Computed values

Task: estimate the DFT-r2SCAN result for a Zn atom (bonded to 4 O; 2.95 Å from the defect) at an O vacancy (charge +2; the missing O was bonded to 1 In, 1 Ga and 1 Zn; nearest metals In at 2.1 Å, Zn at 2.2 Å, Ga at 2.4 Å, Zn at 2.9 Å and Zn at 3.0 Å) in InGaZnO₄ in the amorphous phase (remark: not checked against measurements; a learned potential made the glass; without the cell's charged background, about 0.2 eV higher per unit of positive charge; with the core hole its sign may differ).
Answer: initial-state Zn 1s binding-energy shift (relative to its element's mean in the defect-free film) 0.10 eV and initial-state Zn 1s binding-energy shift (relative to the same atom without the defect) 0.13 eV

Task: estimate the DFT-r2SCAN result for P_N at the inversion domain boundary with the IDB* structure on the (10-10) plane in gallium nitride in P6₃mc (in the q = 0 charge state) (remark: not checked against measurements).
Answer: segregation energy (on the site nearest the fault plane, negative if bound) 0.187 eV and segregation energy (on the lowest site near the fault, negative if bound) -0.017 eV